When polar orthorhombic (Pca21) ZrO2 with Sm on 6.25% of the cation sites and compensating vacancies on 1.56% of the O sites (stress-free, one quasi-random Zr30Sm2O63 cell, uniform polarization reversal with oxygen crossing the cation planes, through Pbcm) is calculated with r²SCAN+rVV10 (remark: this method missed its lab check; real films switch at far lower fields), the intrinsic coercive field from the path's steepest slope (forward) is 14.6 MV/cm and the intrinsic coercive field from the path's steepest slope (backward) is 14.0 MV/cm.
When wurtzite GaN with Be on 8.33% of the cation sites and O on 8.33% of the anion sites (stress-free, one quasi-random Ga44Be4N44O4 cell) is calculated with LDA (remark: the same calculation in r2SCAN+rVV10 missed its lab check), the optical permittivity perpendicular to c is 5.46 and the optical permittivity along c is 5.62.
When the reaction [C2H3O2]* + Hf(NMe2)4 → NMe2* + [C2H3O2]Hf(NMe2)3* (Hf(NMe2)4 = tetrakis(dimethylamido)hafnium) at a full inhibitor layer of acetic acid (bound by AcOH + OH* → C2H3O2* + H2O; 5.6 per nm²) on Cu$_{2}$O(100) with 5.6 bridging OH/nm² (model of native copper oxide) (1.43 nm² cell) is calculated with r²SCAN+rVV10 (remark: not checked against measurements; in the adsorbed product the ligand only bridges to the surface), the reaction energy (from the separated reactants to the adsorbed products) is -0.34 eV.
We ran ωB97M-V/SMD//B3LYP-D4 on the SiH$_{2}$(SiH$_{3}$)–Br + HF reaction in water (Si–Br cleavage, cluster model of Si following a halogen etch) (3 further explicit waters, etchant at 1 mol/L, associative path) (remark: this method missed its lab check; no saddle was found, so a constrained structure stands in for it) and found that its electronic energy of the second transition state relative to the separated reactants (Si-Br breaks) is -22.1 kJ/mol.